Simulation summary

As on Ge's site in alpha-quartz GeO2 (P3121) (with the pure elements as reservoirs) was studied in rev-vdW-DF2 with HSE06 band edges (remark: not checked against measurements), where its E_form (EF at midgap) equals 1.19 eV and its equilibrium charge state for a mid-gap Fermi level equals 1 e.
C incorporated on the Ti sublattice in cubic SrTiO3 (Pm-3m, #221) (chemical potentials referenced to the elemental phases) was studied in r2SCAN with HSE06 band edges (remark: not checked against measurements), where its E_form (EF at midgap) equals 7.63 eV and its equilibrium charge state for a mid-gap Fermi level equals 0.00 e.
A Ru interstitial in wurtzite BeO (chemical potentials referenced to the elemental phases) was studied in HSE06 (remark: a lower state may be missing; a hybrid suits this metal reservoir poorly; not checked against measurements), where its E_form (EF at midgap) equals 11.32 eV, its equilibrium charge state for a mid-gap Fermi level equals 2 e, its E_form at the VBM (q = +4) equals -0.12 eV, its E_form at the VBM (q = +3) equals 0.15 eV, its E_form at the VBM (q = +2) equals 1.76 eV and its E_form at the VBM (q = +1) equals 6.98 eV.
Interstitial K in 2H-WSe2 (P63/mmc) (with the pure elements as reservoirs) was studied in r2SCAN+rVV10 with HSE06 band edges (remark: a lower state may be missing; not converged with the cell's size; not checked against measurements), where its E_form (EF at midgap) equals 1.19 eV and its equilibrium charge state for a mid-gap Fermi level equals 1 e.
Be incorporated on the B sublattice in h-BN (P6_3/mmc, #194) (chemical potentials referenced to the elemental phases) was studied in rev-vdW-DF2 with HSE06 band edges (remark: not checked against measurements), where its E_form (EF at midgap) equals 1.81 eV and its equilibrium charge state for a mid-gap Fermi level equals -1 e.
Within rev-vdW-DF2 with HSE06 band edges, interstitial Co in wurtzite ZnO (P63mc) (with the pure elements as reservoirs) (remark: a lower state may be missing; not checked against measurements) is found to have an E_form (EF at midgap) of 2.38 eV and an equilibrium charge state for a mid-gap Fermi level of 2 e.
C incorporated on the Ba sublattice in tetragonal BaTiO3 (P4mm, #99) (chemical potentials referenced to the elemental phases) was studied in HSE06 (remark: the perfect host is probably unstable at 0 K; not checked against measurements), where its E_form (EF at midgap) equals 5.10 eV, its equilibrium charge state for a mid-gap Fermi level equals 2 e, its E_form at the VBM (q = +2) equals 1.74 eV and its E_form at the VBM (q = 0) equals 8.32 eV.
An O interstitial in wurtzite CdS (P6_3mc, #186) (chemical potentials referenced to the elemental phases) was studied in HSE06 (remark: a lower state may be missing; not checked against measurements), where its E_form (EF at midgap) equals 0.37 eV, its equilibrium charge state for a mid-gap Fermi level equals 0.00 e, its E_form at the VBM (q = +1) equals -0.27 eV and its E_form at the VBM (q = 0) equals 0.37 eV.